Simulation summary

δ-uranium trioxide by DFT (r2SCAN) → energy relative to the P212121 structure -2.40 meV/atom